First-principles data

When monoclinic lithium iron silicate (space group P21/c, no. 14) is calculated with r2SCAN+U, the second-order elastic constant C46 is 8.1 GPa.

We ran r2SCAN on Au2Pd5 (space group C2/c, no. 15) and found that its absolute local spin moment on Pd including SOC is 0.23 Bohr magnetons and its net μ_spin (SOC) is 1.13 μB per formula unit.

We ran r2SCAN on GaNi5P (space group P4/mmm, no. 123) and found that its average volume per atom is 11.2 Å³ per atom.

We ran r2SCAN on HfTi2Rh3 (space group P4/mmm) and found that its imaginary part of the interband dielectric function at 0.5 eV is 75, its imaginary part of the interband dielectric function at 0.75 eV is 47, its imaginary part of the interband dielectric function at 1 eV is 34, its imaginary part of the interband dielectric function at 1.25 eV is 31, its imaginary part of the interband dielectric function at 1.5 eV is 26 and its imaginary part of the interband dielectric function at 2 eV is 19.

We ran HSE06 on silver permanganate (space group P21/c, no. 14) and found that its theoretical energy band gap is 1.44 eV.

When V6InSi (space group Pm-3) is calculated with r2SCAN, the mean Bader effective charge QB of V is 0.43 e, the mean Bader effective charge QB of In is -1.18 e and the mean Bader effective charge QB of Si is -1.41 e.

When Mn2Tl3Cl7 (space group I4/mmm, no. 139) is calculated with HSE06, the max. abs. magnetic moment per Mn atom (within atomic spheres) is 4.43 Bohr magnetons.

We ran r2SCAN on RhTaSi (space group P21/m, no. 11) and found that its mean Bader effective charge QB of Ta is 1.34 e, its mean Bader effective charge QB of Rh is -1.12 e and its mean Bader effective charge QB of Si is -0.22 e.

We ran HSE06 on PbAgLiBr4 (space group Imma, no. 74) and found that its theoretical energy band gap is 3.77 eV.

When T-lanthanum cuprate (space group I4/mmm, no. 139) is calculated with r2SCAN, the B/G is 2.37, the longitudinal wave speed cL is 5.94 km/s, the sound velocity vT (shear mode) is 3.09 km/s, the mean sound velocity vm is 3.45 km/s, the T_Debye is 432 K and the κL,min is 1.2 W/m-K. In experiments on La2CuO4 (Cmce), the transverse speed of sound is 2.84 km/s (ceramic) and the Debye temperature is 460 K (calorimetric, nominal oxygen content, low-temperature specific heat). In experiments on La2CuO4 (orthorhombic, Cmce), the longitudinal speed of sound is 5.05 km/s (single crystal, average derived from single-crystal elastic constants, resonant ultrasound).

We ran r2SCAN+rVV10 on Rb8I4Br3 (space group C2/m, no. 12) and found that its average Bader volume of Rb is 33.2 Å3, its average Bader volume of I is 63.2 Å3 and its average Bader volume of Br is 53.2 Å3.

We ran r2SCAN + spin-orbit coupling on Zr8Fe3Cu (space group C222) and found that its magnetocrystalline anisotropy constant is 0.034 MJ/m³, its E_MAE is 0.016 meV per magnetic atom and its total spin magnetisation (μ₀M_spin) is 0.22 T.

When Ni5Pt4Cu (space group C2/m) is calculated with r2SCAN, the DOS(EF) is 0.89 per eV per atom.

We ran r2SCAN on the 119Sn Mössbauer spectrum of Sn2GaInAu4 (space group Imma, no. 74) and found that its mean IS (vs. CaSnO3 or SnO2) is 2.50 mm/s.

When Zr4Mn7Ge6 (space group Im-3m) is calculated with r2SCAN, the unsigned quadrupole coupling constant (QCC) of Ge is 22.3 MHz and the highest Ge NQR frequency is 3.71 MHz.

We ran r2SCAN+rVV10 on Ca7Bi3O2 (space group Cmmm) and found that its dNN(Ca–O) is 2.33 Å and its dNN(Ca–Bi) is 3.30 Å.

When Ga4Co5Fe (space group P4/mmm, no. 123) is calculated with r2SCAN, the normalized volume derivative of the magnetic moment, (V/M)(dM/dV) is 1.08 and the modulus of hydrostatic compression is 185 GPa.

When Zr2GaSrN4 (space group Cmcm, no. 63) is calculated with HSE06, the theoretical energy band gap is 0.00 eV.

We ran r2SCAN+U on MgV3O13P3 (space group P21, no. 4) and found that its effective DOS Nv (T = 300 K) is 4e+20 cm⁻³, its energy separation to the next valence band of the same spin is 0.00 eV and its energy distance to the opposite-spin VBM is 1.94 eV.

We ran r2SCAN+rVV10 on ordered GaSb0.5P0.5 (space group P-4m2, no. 115) and found that its modulus of hydrostatic compression is 69.3 GPa.

When Al3CuPt4 (space group I4/mmm, no. 139) is calculated with r2SCAN, the imaginary part of the interband dielectric function at 3 eV is 14 and the imaginary part of the interband dielectric function at 5 eV is 5.9.

When Al3PdFe2 (space group P4/mmm, no. 123) is calculated with r2SCAN, the mean Bader effective charge QB of Fe is -1.69 e, the mean Bader effective charge QB of Pd is -1.66 e and the mean Bader effective charge QB of Al is 1.68 e.

We ran r2SCAN on Dy5Ni2Sb (space group I4/mcm) and found that its reflectivity at 450 nm is 44 %, its reflectivity at 550 nm is 51 %, its reflectivity at 633 nm is 54 % and its reflectivity at 650 nm is 54 %.

When InRu6V5 (space group Immm, no. 71) is calculated with r2SCAN, the total magnetic moment per atom is 0.29 Bohr magnetons per atom.

When Rh3FeMn2 (space group P4/mmm, no. 123) is calculated with r2SCAN, the DOS(EF) is 0.64 per eV per atom.

When SnIrRuSc (space group F-43m, no. 216) is calculated with r2SCAN, the compression modulus is 198 GPa.

We ran r2SCAN on Al2Ni7La3 (space group R-3m, no. 166) and found that its Fermi-level DOS projected onto La 5d orbitals (per eV per La atom) is 0.54, its Fermi-level DOS projected onto La 4f orbitals (per eV per La atom) is 0.076, its Fermi-level DOS projected onto Ni 3d orbitals (per eV per Ni atom) is 0.41 and its Fermi-level DOS projected onto Al 3p orbitals (per eV per Al atom) is 0.37.

When Ga2Pt4MgLa (space group R-3m, no. 166) is calculated with r2SCAN, the dNN(Mg–Pt) is 2.56 Å, the dNN(Pt–Ga) is 2.57 Å and the dNN(La–Pt) is 3.13 Å.

We ran r2SCAN on MoCoGa (space group I4mm) and found that its dNN(Co–Ga) is 2.47 Å and its dNN(Mo–Co) is 2.57 Å.

When GaRhNiTa (space group I-4m2, no. 119) is calculated with r2SCAN, the absolute local spin moment on Ni including SOC is 0.60 Bohr magnetons, the absolute local spin moment on Rh including SOC is 0.21 Bohr magnetons and the net μ_spin (SOC) is 1.02 μB per formula unit.

We ran r2SCAN+rVV10 on InSr3P3 (space group Cmce, no. 64) and found that its n(In 5s) per atom summed over filled states is 1.0, its mean energy of the filled indium 5s states measured from the valence band edge is -6.37 eV, its n(In 5p) per atom summed over filled states is 2.0, its n(P 3p) per atom summed over filled states is 4.6 and its mean energy of the filled phosphorus 3p states measured from the valence band edge is -1.37 eV.

When CuAs2O6 (space group C2/c, no. 15) is calculated with r2SCAN+U, the dNN(As–O) is 1.64 Å and the dNN(Cu–O) is 1.94 Å.